Computed values

Within PBEsol+U, Gd3Sc3TeO12 (R3) (remark: doubtful: it includes the strain energy of another functional's geometry) is found to have a mixing enthalpy with respect to R-3 Gd6TeO12 and R-3 Sc6TeO12 of 23.39 meV/atom.